PBEsol on r²SCAN+rVV10 geometries gives a free-standing (010) film of 6 cation layers cut from polar orthorhombic (Pmn21) HfO2 (indexed on a 3.4 × 5.1 × 3.8 Å cell, bare) (remark: not checked against measurements) a surface energy (mean of both faces) of 1.0 J/m², an E<sub>rel</sub> (reference: bulk monoclinic P21/c) of 383.3 meV per cation, a bulk energy of the parent phase with respect to monoclinic P21/c bulk of 115.1 meV per cation and an absolute vacuum-level difference between the two surfaces of 0.00 eV.

HSE06 on r²SCAN+rVV10 geometries predicts that an isolated slab with 6 metal-atom layers built from bulk ferroelectric Pca21 ZrO<sub>2</sub> in the (100) orientation (polar along c, each face carrying 1 H<sub>2</sub>O per 26 Å² surface cell) (remark: the same calculation in r2SCAN+rVV10 missed its lab check) has a surface energy (mean of both faces, relative to the crystal and free H2O at 0 K) of 0.4 J/m² and an adsorption energy per H<sub>2</sub>O relative to the bare film (negative if favorable) of -1.621 eV.

r²SCAN on r²SCAN+rVV10 geometries predicts that an isolated slab with 6 metal-atom layers built from bulk P21/c Hf<sub>0.5</sub>Zr<sub>0.5</sub>O<sub>2</sub> in the (001) orientation (Hf and Zr planes interleaved one by one, +1.5% applied biaxial strain, both faces bare) (remark: not checked against measurements) has a surface energy (mean of both faces, relative to the equally strained crystal) of 1.7 J/m², an energy above the unstrained bulk P21/c phase of 503.1 meV per cation, a bulk energy change from the unstrained monoclinic (P21/c) phase to the parent crystal at the slab's strain of 16.2 meV per cation and an absolute vacuum-level difference between the two surfaces of 0.08 eV.